Calculated properties

* AlAsIn2N2 (space group P3m1): PW91 mean density of states in a window of roughly ±0.2 eV centred on EF 0.251 states/eV per atom
* InKPd (space group F-43m): DFT-PBE mean density of states in a window of roughly ±0.2 eV centred on EF 0.531 states/eV per atom, average vF 4.929 10⁵ m/s
* Cu2P2Si (space group Pmmm), at 20 GPa: DFT-PBEsol mean density of states in a window of roughly ±0.2 eV centred on EF 0.301 states/eV per atom
* S6SnSr2V (space group P-3m1), at 4.5 GPa: DFT-PBEsol mean density of states in a window of roughly ±0.2 eV centred on EF 0.311 states/eV per atom, near-EF spin polarization 87.14 %, largest local magnetic moment (spin contribution) 1.021 μB
* AuCu3-type ThSn3 (space group Pm-3m), -1% biaxial strain in the (001) plane: DFT-r2SCAN mean density of states in a window of roughly ±0.2 eV centred on EF 0.679 states/eV per atom, E_strain 1.097 meV/atom, avg. in-plane stress (+ = tension) -0.625 GPa
* Hf2MoN4Zr (space group P3m1), at 7.5 GPa: DFT-PBEsol mean density of states in a window of roughly ±0.2 eV centred on EF 0.391 states/eV per atom
* nickel oxide, nanosheet, +1.6% uniaxial strain in its plane, at right angles to a shortest lattice vector: revPBE mean density of states in a window of roughly ±0.2 eV centred on EF 0.651 states/eV per atom, near-EF spin polarization -48.41 %, largest local magnetic moment (spin contribution) 0.998 μB, E_strain 2.296 meV/atom, uniaxial stress (tension positive) 1.417 N/m
* delta′-niobium nitride (space group P63/mmc), +1% biaxial strain in the (0001) plane, other dimensions held: DFT-PBEsol mean density of states in a window of roughly ±0.2 eV centred on EF 0.214 states/eV per atom, average vF 4.693 10⁵ m/s, E_strain 5.234 meV/atom, avg. in-plane stress (+ = tension) 8.081 GPa
* Co3PtSi2Sn2 (space group Pm): DFT-PBEsol mean density of states in a window of roughly ±0.2 eV centred on EF 0.610 states/eV per atom
* CoHf2Pt3Si4 (space group P-4m2): LAK mean density of states in a window of roughly ±0.2 eV centred on EF 0.406 states/eV per atom, near-EF spin polarization -20.33 %, largest local magnetic moment (spin contribution) 1.374 μB
* BaIrO4Sr (space group I4mm), -3% biaxial strain in the (001) plane: r2SCAN+rVV10 mean density of states in a window of roughly ±0.2 eV centred on EF 0.488 states/eV per atom
* Al5CuMoW (space group P4/mmm): DFT-PBE mean density of states in a window of roughly ±0.2 eV centred on EF 0.117 states/eV per atom